Q: What does HSE06 give for In2Ag [Fm-3m, no. 225]?
A: The calculated bandgap is 0.00 eV.
Experimentally, In2Ag (C16, I4/mcm) has a band gap of 0 eV (a metal, no gap).

Q: What does LDA give for PbZrSr2O6 [Pm, no. 6] (remark: doubtful: it includes the strain energy of another functional's geometry)?
A: The formation enthalpy is -2.75 eV atom⁻¹.

Task: estimate the PET-MAD-S 1.6 (machine-learned potential) result for ZnHfN2 [I-42d] (+0.8% biaxial strain in the (001) plane).
Answer: volume 13.4 Å³ per atom

Q: What does AM05 give for Sn5S3Te2 [C2/m]?
A: The volume is 26.6 Å³ per atom.

Task: estimate the TM result for TaGaSrSe5 [C2/c, no. 15].
Answer: formation enthalpy -0.93 eV atom⁻¹

Task: estimate the r2SCAN result for NbZrAs [I4/mmm, no. 139] (+1.6% biaxial (001) strain at constant perpendicular cell length).
Answer: mean nearest-neighbour distance 2.793 Å, distance from niobium to the closest atom in its first coordination shell 2.803 Å and longest center-to-vertex distance in the Nb coordination polyhedron 2.806 Å

Task: estimate the PBEsol result for ordered TiVGe0.5Si0.5 [P4mm, no. 99] (remark: without LO-TO splitting).
Answer: highest optical phonon frequency at Γ 403 cm^-1

Task: estimate the N12 result for Zr2O [Pnnm].
Answer: volume 15.5 Å³ per atom